Calculated properties

With PBEsol, we obtain for a RuTa5(100) slab in C2/m (9.7 Å slab) an E_surf of 3.40 J m-2.

Calculations on the (110) surface of TiPtAu in P4/nmm (9.5 Å film) with TM (remark: doubtful: it includes the strain energy of another functional's geometry) yield an E_surf of 1.86 J m-2.

With HSE06, we obtain for the (11-20) surface of ZrTiAs2 in P63mc (3.7 Å film) (remark: doubtful: it includes the strain energy of another functional's geometry) an E_surf of 1.04 J m-2.

Calculations on a zircon-type CrEuO4(100) slab (10.9 Å slab) with PBEsol yield an E_surf of 0.39 J m-2.

With PBEsol+SOC, we obtain for a NiCo4(001) slab in Immm (6.1 Å slab) an E_surf of 2.91 J m-2.

With PBEsol, we obtain for a Mo3WC4(100) slab in Pmn2_1 (5.8 Å slab) an E_surf of 3.85 J m-2.

With r2SCAN, we obtain for a scandium monosulfide(10-10) slab in P6_3/mmc (12.3 Å slab) an E_surf of 0.99 J m-2.

With HSE12s, we obtain for a Cu4HfY(110) slab in P4/mmm (9.4 Å slab) (remark: doubtful: it includes the strain energy of another functional's geometry) an E_surf of 1.26 J m-2.

Calculations on a NiMg2Si(10-10) slab in P6_3/mmc (10.6 Å slab) with LDA (remark: doubtful: it includes the strain energy of another functional's geometry) yield an E_surf of 1.56 J m-2.

With LDA, we obtain for an Au4Pt5(110) slab in I4/mmm (12.0 Å slab) (remark: doubtful: it includes the strain energy of another functional's geometry) an E_surf of 2.09 J m-2.

Calculations on a ZnCdMg2O4(010) slab in Cm (6.7 Å slab) with MACE-MPA-0 (machine-learned potential) yield an E_surf of 0.98 J m-2.

Calculations on a FeSc3C4(010) slab in Immm (6.5 Å slab) with PBEsol yield an E_surf of 2.69 J m-2.

With PBEsol, we obtain for a Pb6Se5Te(10-10) slab in P-3m1 (11.3 Å slab) an E_surf of 0.45 J m-2.

With PET-OMAD-S (machine-learned potential), we obtain for a PdIrLa2(110) slab in P4/mmm (10.1 Å slab) an E_surf of 0.74 J m-2.

Calculations on a CrLiGe2O6(010) slab in C2/c (8.5 Å slab) with PBEsol+SOC (remark: doubtful: it includes the strain energy of another functional's geometry) yield an E_surf of 1.75 J m-2.

Calculations on a TlLuPo2(11-20) slab in R-3m (6.6 Å slab) with HSE06 yield an E_surf of 0.49 J m-2.

Calculations on a Ga3Pd2Mg2(001) slab in C2/m (6.2 Å slab) with PBEsol yield an E_surf of 1.44 J m-2.

Calculations on an InAu5Y4(110) slab in P4/mmm (5.0 Å slab) with PET-MAD-S 1.6 (machine-learned potential) yield an E_surf of 0.94 J m-2.

Calculations on an In3Rh2La2(100) slab in C2/m (9.4 Å slab) with PBEsol yield an E_surf of 1.05 J m-2.

With MACE-MPA-0 (machine-learned potential), we obtain for an Al4CuNi2(10-11) slab in R-3m (10.4 Å slab) an E_surf of 1.72 J m-2.

Calculations on a NiPdCo4(010) slab in Amm2 (7.6 Å slab) with PBEsol yield an E_surf of 2.56 J m-2.

Calculations on an Y2Cs2S3Te(11-20) slab in P3m1 (6.2 Å slab) with PET-OMAD-S (machine-learned potential) yield an E_surf of 0.54 J m-2.

Calculations on a Pd2Ca3(100) slab in P4/mbm (15.4 Å slab) with MACE-MPA-0 (machine-learned potential) yield an E_surf of 0.67 J m-2.

With r2SCAN, we obtain for a GaPd8Ge2(001) slab in Immm (11.6 Å slab) an E_surf of 1.42 J m-2.